{"formula": "Mo2V2STe7", "sg": "P3m1", "case": "-0.5% uniaxial strain along [0001]", "xc": "rev-vdW-DF2", "total magnetic moment per atom [Bohr magnetons per atom]": 0.13}